* Ti2AlN [P63/mmc], Fe migration by the interstitial mechanism: r²SCAN local magnetic moment on Fe in the transition state 2.19 Bohr magnetons, defect relaxation volume in the saddle-point configuration 9.9 Å³, shortest Fe–Al separation in the transition-state geometry 2.20 Å, shortest Fe–Ti separation in the transition-state geometry 2.45 Å
* Ti5Si3 [P63/mcm], Fe on Ti's site, the lowest of the inequivalent sites: PBEsol on r2SCAN geometries magnetic moment on the Fe atom 0.4 Bohr magnetons
* V<sub>2</sub>N (divanadium nitride) [P-31m], Fe diffusing interstitially: RPBE on r2SCAN geometries local magnetic moment on Fe in the transition state 0 Bohr magnetons